DFT results

Task: estimate the PBEsol result for YAgGa in No. 187.
Answer: elastic stiffness c33 106.8 GPa, elastic stiffness c44 40.80 GPa, maximum phonon frequency at Γ (simulation cell) 195.7 cm⁻¹, directionally averaged bare plasma frequency 3.615 eV, in-plane Drude plasma frequency 3.384 eV and c-axis unscreened plasma energy 4.037 eV